Computed values

When the etch step (*Si)Si(OH)3 + H2O2(g) → *Si(OH) + Si(OH)4(g) (H2O2 breaking the last Si-Si back bond; once the site has reacted with 2 H2O) on H-terminated Si(111) (one H per surface Si atom) (1.15 nm² cell) is calculated with HSE06-D3(BJ)//r²SCAN+rVV10 (remark: not checked against measurements; may include the relief of strain in an etched pit), the reaction energy (from the separated reactants to the separated products) is -5.00 eV.

When *CHC(C)O → *CC(C)O + *H over Ru(10-15) is calculated with rev-vdW-DF2 (remark: not checked against measurements), the reaction energy (each species adsorbed separately) is 0.02 eV.

When Al–O bond scission of AlO* to Al* + O* over Mo(111) is calculated with RPBE//rev-vdW-DF2 (remark: this method puts whole depositions too far uphill), the reaction energy (each species adsorbed separately) is 0.14 eV.

When SiClCH3(ads) → CH3(ads) + SiCl(ads) on C54-phase TiSi2(111) with Si termination is calculated with optB88-vdW//rev-vdW-DF2 (remark: not checked against measurements), the reaction energy (each species adsorbed separately) is 0.52 eV.

We ran r²SCAN+rVV10//rev-vdW-DF2 on the reaction SiCl3I* → SiCl2I* + Cl* on Si-terminated tetragonal MoSi2(112) (remark: not checked against measurements) and found that its reaction energy (each species adsorbed separately) is -1.61 eV.

We ran RPBE//rev-vdW-DF2 on the decomposition of chemisorbed or physisorbed SiClI to surface-bound SiCl and I on Ni/Si-terminated NiSi(111) (remark: not checked against measurements; the surface itself rearranges; a bond is so stretched that an adsorbate may be little more than its pieces) and found that its reaction energy (each species adsorbed separately) is -0.90 eV.

When the reaction HfCl4 → HfCl3* + Cl* at a full inhibitor layer of methanesulfonic acid (bound by MeSO3H + OH* → CH3SO3* + H2O; 4.2 per nm²), less one molecule per cell, on amorphous HfO<sub>2</sub> surface with an OH density of 6.7 nm⁻² (1.19 nm² cell) is calculated with rev-vdW-DF2//r²SCAN+rVV10 (remark: not checked against measurements; one patch of a glass that a learned potential made; other bonds change too; the reference layer relaxed to a lower form), the reaction energy (from the separated reactants to the adsorbed products) is -0.28 eV.

When the reaction Si(OH)(OtBu)3 → C12H27O4Si* + H* (by C-H scission; Si(OH)(OtBu)3 = tris(tert-butoxy)(hydroxy)silane) on clean W(110) (1.13 nm² cell) is calculated with rev-vdW-DF2//r²SCAN+rVV10 (remark: not checked against measurements), the reaction energy (from the separated reactants to the adsorbed products) is -2.09 eV.

We ran optB88-vdW//rev-vdW-DF2 on the conversion of Zn(C<sub>2</sub>H<sub>5</sub>)* + H* to Zn* + C<sub>2</sub>H<sub>6</sub>* over the rhodium (111) surface (remark: this method puts whole depositions too far uphill) and found that its reaction energy (each species adsorbed separately) is -0.22 eV.

When dissociation of adsorbed SiClCH3 into adsorbed SiCH3 and an adsorbed Cl atom on Si-terminated MnP-type RhSi(011) (axes b < a < c) is calculated with optB88-vdW//rev-vdW-DF2 (remark: not checked against measurements), the reaction energy (each species adsorbed separately) is -0.01 eV.

When Mo(NH<sub>3</sub>)I* decomposition to Mo(NH<sub>2</sub>)I* + H* over Mo/N-terminated β-Mo<sub>2</sub>N(001) is calculated with RPBE//rev-vdW-DF2 (remark: this method puts whole depositions too far uphill; the program warned about an electronic state), the reaction energy (each species adsorbed separately) is -0.69 eV.

We ran r²SCAN+rVV10//rev-vdW-DF2 on the CH<sub>2</sub>C(C)CH<sub>2</sub>* → CH<sub>2</sub>CCH<sub>2</sub>* + C* step on the Al-terminated (001) facet of θ-CuAl<sub>2</sub> (remark: not checked against measurements; the surface itself rearranges) and found that its reaction energy (each species adsorbed separately) is 0.55 eV.

We ran r²SCAN+rVV10 on the reaction Si-N + HF → Si-F + H-N of one molecule with one Si-N bond in amorphous Si2N2O (at one 1.75 Å bond picked as typical, with the attacked Si bonded to 1 O and 3 N, and the leaving N to 3 Si at angles of 87° and 134° to the bond) (remark: this method missed its lab check on reaction energies; a learned potential made the glass; other bonds change too) and found that its reaction energy (from the free gas and the empty glass, negative if favourable) is 0.52 eV.

We ran r²SCAN+rVV10//rev-vdW-DF2 on the surface reaction SiI(ads) + H(ads) → HI(ads) + Si(ads) on Ni-terminated δ-Ni<sub>2</sub>Si(100) (lattice parameters b < a < c) (remark: not checked against measurements; a bond is so stretched that an adsorbate may be little more than its pieces; the surface itself rearranges) and found that its reaction energy (each species adsorbed separately) is 1.14 eV.

When scission of surface-bound CH<sub>2</sub>CCCHCHCHCC into surface-bound CH<sub>2</sub>CCCHCHCH and C2 on the Al/Ir termination of IrAl(110) is calculated with rev-vdW-DF2 (remark: not checked against measurements), the reaction energy (each species adsorbed separately) is 0.19 eV.

When the reaction La-O + H2O → La-OH + H-O of one molecule with one La-O bond in LaAlO<sub>3</sub> glass (at one 2.5 Å bond picked as typical, with the attacked La bonded to 8 O, and the leaving O to 1 Al and 3 La at angles of 92°, 98° and 104° to the bond) is calculated with r²SCAN+rVV10 (remark: this method missed its lab check on reaction energies; a learned potential made the glass; other bonds change too; the search is unsure in glasses with a metal; the attacked bond doesn't fully break), the reaction energy (from the free gas and the empty glass, negative if favourable) is -0.34 eV.